{"formula": "OH-terminated α-cristobalite SiO2(101) with 4.9 single Si-OH groups per nm²", "case": "band of the Si-O stretch of OH bonded to Si (mixed with the motion of the slab's own bonds; bend of OH bonded to Si; 7 modes per cell) at the reacting site before the step Hf-O-H* + HfCl4 → Hf-O-HfCl3* + HCl (earlier: HfCl4 binds at O-H and loses Cl as HCl, then H2O replaces the grafted group's Cl with OH, releasing HCl (three times)), supercell cross-section 1.6 nm²", "xc": "PBEsol", "average bond length for the stretching mode [Å]": 1.629}
{"formula": "monoclinic HfO2", "sg": "P21/c", "case": "C on O's site next to Ta on Hf's site, charge 0, spin 1/2, on the O site with 4 Hf at a mean 2.20 Å, about C1 symmetry, nucleus: C with 1 Ta at 2.03 Å and 3 Hf at 2.25 to 2.34 Å, part of the defect and with the most spin", "xc": "HSE06", "remark": "this charge is never the stable one", "smallest-magnitude principal value of the ¹³C hyperfine tensor [MHz]": -26.9, "A(¹³C) principal value (second largest in magnitude) [MHz]": -29.9, "A(¹³C) principal value (largest in magnitude) [MHz]": 144, "core contribution to A_iso(¹³C) [MHz]": -67.9}